Compound & Symmetry & Functional & Remark & Result \\
\hline
scandium titanium carbide ScTi6C3 & R-3m & DFT (r2SCAN) & - & highest vibration at Γ, without the longitudinal shift 635 cm⁻¹; lowest optical vibration 58 cm⁻¹; frequency of Sc in step with its own copies 120 cm⁻¹ \\
Mg3SnBr3 & Pm-3m & DFT (PBEsol) & the magnetic order is undecided & largest atomic moment 0.05 μB; magnetisation 0.01 T; size of the spin polarisation at Fermi level 12 % \\
MoBO3 & C2/c & r2SCAN+U & - & density 5.64 g/cm³; energy above competing phases 119 meV/atom \\
aluminum rhodium selenide AlRhSe3 & R3m & r2SCAN+rVV10 & - & calculated least direct gap 1.12 eV \\
AlAsO4 & Cmcm & an optimally tuned hybrid with spin-orbit coupling & - & calculated band gap 6.59 eV \\
ZnAl3SiAs5 & R3m & DFT (r2SCAN) & - & net moment 0.00 μB per atom \\
ScNiZnSn & F-43m & DFT (PBEsol) & - & bulk modulus 111 GPa \\
Cs4SnO4 & P-43n & DFT (r2SCAN) & - & bulk modulus 34 GPa \\